Computed values

formula & space group & case & method & remark & change in phosphorus 2p binding energy from its perfect-crystal value [eV] & initial-state term of ΔEB(P 2p) (defective minus perfect crystal) [eV] & final-state relaxation contribution to the P 2p BE shift from the perfect-lattice value [eV] \\
\hline
zinc-blende InP & F-43m & Be on In's site next to O on P's site, charge +2, atom: P with 1 O at 1.61 Å and 3 In at 2.55 to 2.60 Å, 1.6 Å from the defect & r2SCAN ΔSCF & such values missed their lab check, which had only other elements; one k-point can split like atoms by about 0.3 eV & 1.78 & 1.49 & 0.29 \\